## Fm-3m NaCl(100) on P63/mmc BN(0001)
r2SCAN+rVV10 with HSE06 band edges results
valence band offset of NaCl with respect to BN: -0.685 eV
conduction band offset of NaCl with respect to BN: 0.483 eV

## Fm-3m BaO(100)/P4/nmm Bi2OS2(001) heterojunction
r2SCAN+rVV10 with HSE06 band edges results
valence band offset of BaO with respect to Bi2OS2: -0.347 eV
conduction band offset of BaO with respect to Bi2OS2: 1.94 eV

## Fm-3m LiBr(110) on C2/c BiO2(100)
r2SCAN+rVV10 with HSE06 band edges results
valence band offset of LiBr with respect to BiO2: -1.08 eV
conduction band offset of LiBr with respect to BiO2: 2.74 eV

## Fm-3m PbSe(110) on Pbcn MgTe2O5(001)
r2SCAN+rVV10 with HSE06 band edges results
valence band offset of PbSe with respect to MgTe2O5: 0.865 eV
conduction band offset of PbSe with respect to MgTe2O5: -2.10 eV

## Fm-3m NaI(110)/F-43m Li2AgSb(110) heterojunction, lattice match 3
r2SCAN+rVV10 with HSE06 band edges results
valence band offset of NaI with respect to Li2AgSb: -3.68 eV
conduction band offset of NaI with respect to Li2AgSb: 0.124 eV

## Fm-3m MgS(100)/P42/nmc HfO2(001) heterojunction
r2SCAN+rVV10 with HSE06 band edges results
valence band offset of MgS with respect to HfO2: 2.21 eV
conduction band offset of MgS with respect to HfO2: -0.260 eV

## Fm-3m KF(100)/Fm-3m CeO2(110) heterojunction
r2SCAN+rVV10 with HSE06 band edges results
valence band offset of KF with respect to CeO2: -2.84 eV
conduction band offset of KF with respect to CeO2: 2.08 eV

## Fm-3m NaCl(100)/I4/mmm Sm2O2Te(101) heterojunction, lattice match 3
r2SCAN+rVV10 with HSE06 band edges results
remark: 4f levels left out
valence band offset of NaCl with respect to Sm2O2Te: -3.56 eV
conduction band offset of NaCl with respect to Sm2O2Te: 1.10 eV

## P-4m2 AlInP2(112) [zincblende (110)] on Fm-3m MnS(100)
r2SCAN+rVV10 with HSE06 band edges results
valence band offset of AlInP2 with respect to MnS: -0.0565 eV
conduction band offset of AlInP2 with respect to MnS: -0.689 eV

## P3121 GeO2(01-11)/Pmc21 ScAlN2(110) [wurtzite (10-10)] heterojunction, lattice match 3
r2SCAN+rVV10 with HSE06 band edges results
valence band offset of GeO2 with respect to ScAlN2: -1.53 eV
conduction band offset of GeO2 with respect to ScAlN2: -0.305 eV

## P-3m1 SnS2(0001) on 6H SiC(0001)B
r2SCAN+rVV10 with HSE06 band edges results
valence band offset of SnS2 with respect to SiC: -0.278 eV
conduction band offset of SnS2 with respect to SiC: -0.910 eV

## R-3 BaSnF6(01-12) on Fd-3m Si(100), fit 3
r2SCAN+rVV10 with HSE06 band edges results
valence band offset of BaSnF6 with respect to Si: -6.65 eV
conduction band offset of BaSnF6 with respect to Si: -0.0174 eV

## F-43m InAs(110)/Ia-3 Gd2O3(110) heterojunction
r2SCAN+rVV10 with HSE06 band edges results
remark: 4f levels left out
valence band offset of InAs with respect to Gd2O3: 2.28 eV
conduction band offset of InAs with respect to Gd2O3: -2.82 eV

## Pnma YF3(101) on R-3m Ba2NF(01-12), fit 2
r2SCAN+rVV10 with HSE06 band edges results
valence band offset of YF3 with respect to Ba2NF: -6.83 eV
conduction band offset of YF3 with respect to Ba2NF: 1.64 eV

## Fm-3m CaS(100)/Fm-3m ThO2(111) heterojunction
r2SCAN+rVV10 with HSE06 band edges results
valence band offset of CaS with respect to ThO2: 1.69 eV
conduction band offset of CaS with respect to ThO2: -0.948 eV

## Pnma LaInO3(110)/P63mc GaN(11-20) heterojunction
r2SCAN+rVV10 with HSE06 band edges results
valence band offset of LaInO3 with respect to GaN: -1.47 eV
conduction band offset of LaInO3 with respect to GaN: -0.318 eV

## Fm-3m SrF2(110)/R-3m LaSb5O12(10-14) heterojunction
r2SCAN+rVV10 with HSE06 band edges results
valence band offset of SrF2 with respect to LaSb5O12: -2.09 eV
conduction band offset of SrF2 with respect to LaSb5O12: 2.28 eV

## Fm-3m LiI(100)/R3m InGaZnO4(11-20) heterojunction, lattice match 2
r2SCAN+rVV10 with HSE06 band edges results
valence band offset of LiI with respect to InGaZnO4: 0.977 eV
conduction band offset of LiI with respect to InGaZnO4: 2.95 eV

## Fm-3m NaCl(110)/Fd-3m CoAl2O4(110) heterojunction, lattice match 2
r2SCAN+rVV10 with HSE06 band edges results
valence band offset of NaCl with respect to CoAl2O4: -2.64 eV
conduction band offset of NaCl with respect to CoAl2O4: -1.04 eV

## Fm-3m SrO(100)/Fm-3m Rb2TeCl6(111) heterojunction, lattice match 2
r2SCAN+rVV10 with HSE06 band edges results
valence band offset of SrO with respect to Rb2TeCl6: 1.51 eV
conduction band offset of SrO with respect to Rb2TeCl6: 3.21 eV

## Fm-3m RbCl(110)/Ia-3 La2O3(110) heterojunction
r2SCAN+rVV10 with HSE06 band edges results
valence band offset of RbCl with respect to La2O3: -1.57 eV
conduction band offset of RbCl with respect to La2O3: -0.189 eV

## Fm-3m PbS(111)/P-62m CaAgP(10-10) heterojunction
r2SCAN+rVV10 with HSE06 band edges results
valence band offset of PbS with respect to CaAgP: -1.09 eV
conduction band offset of PbS with respect to CaAgP: -0.785 eV

## Fm-3m MgO(100)/R-3m RbErS2(0001) heterojunction
r2SCAN+rVV10 with HSE06 band edges results
remark: 4f levels left out
valence band offset of MgO with respect to RbErS2: -3.97 eV
conduction band offset of MgO with respect to RbErS2: -0.443 eV

## Fm-3m LiCl(100)/C2/c SrSiO3(11-1) heterojunction
r2SCAN+rVV10 with HSE06 band edges results
valence band offset of LiCl with respect to SrSiO3: 0.303 eV
conduction band offset of LiCl with respect to SrSiO3: 1.74 eV